monoclinic hafnium oxide, defect pair of Si replacing Hf and an interstitial Cu atom, C1-symmetric defect with net charge +1
functional: PBEsol at r²SCAN's lattice
remark: the structure may be metastable in r2SCAN
minimum Si-O bond distance at the defect site: 1.679 Å